First-principles data

LAK on r2SCAN geometries predicts that the 12 Ga atoms in amorphous Ga-Zn mixed oxide with a molar Ga-to-Zn ratio of 1:5 (quenched structure 7, no defects) (remark: such values missed their lab check; a learned potential made the glass) has a ⁷¹Ga C_Q magnitude averaged over all sites of 15.4 MHz and a ⁷¹Ga QCC C_Q (mean magnitude over the 11 atoms with oxygen coordination number 4) of 15.5 MHz.

r2SCAN with semicore states predicts that the 12 Ga atoms in amorphous In-Ga-Zn-O (In:Ga:Zn = 2:1:3) (quenched structure 3, no defects) (remark: such values missed their lab check; a learned potential made the glass) has a ⁷¹Ga C_Q magnitude averaged over all sites of 14.5 MHz, a ⁷¹Ga QCC C_Q (mean magnitude over the 9 atoms with oxygen coordination number 4) of 14.8 MHz and a ⁷¹Ga QCC C_Q (mean magnitude over the 3 atoms with oxygen coordination number 5) of 13.7 MHz.

LAK on r2SCAN geometries predicts that the 21 Ga atoms in amorphous In-Ga-Zn-O (In:Ga:Zn = 1:3:6) (quenched structure 8, no defects) (remark: such values missed their lab check; a learned potential made the glass) has a ⁷¹Ga C_Q magnitude averaged over all sites of 14.1 MHz and a ⁷¹Ga QCC C_Q (mean magnitude over the 20 atoms with oxygen coordination number 4) of 13.9 MHz.

r2SCAN with semicore states predicts that the 48 Ga atoms in amorphous Ga-Zn oxide (Ga:Zn = 2:1) (defect-free, quenched sample 3) (remark: such values missed their lab check; a learned potential made the glass) has a ⁷¹Ga C_Q magnitude averaged over all sites of 16.4 MHz, a ⁷¹Ga QCC C_Q (mean magnitude over the 37 atoms with oxygen coordination number 4) of 16.4 MHz and a ⁷¹Ga QCC C_Q (mean magnitude over the 11 atoms with oxygen coordination number 5) of 16.3 MHz.